First-principles data

crystal & case & theory & (1+/0) CTL above the VBM [eV] & (1+/0) CTL below the CBM [eV] \\
\hline
ternary skutterudite Rh$_{2}$Ge$_{3}$Se$_{3}$ & chlorine replacing selenium, Wyck. 18f, x/a = 0.02, y/b = 0.19, z/c = 0.33 & DD-RSH-CAM & 0.84 & 0.04 \\